Computed values

crystal	space group	method	refractive index at long wavelengths	electronic permittivity	refractive index at 589 nm	birefringence at long wavelengths	birefringence at 589 nm	onset of direct absorption at 1 per μm [eV]
Ga2CaAs2	R-3m	r2SCAN shifted to the HSE06 gap	3.46	12.0	4.03	0.232	0.089	0.87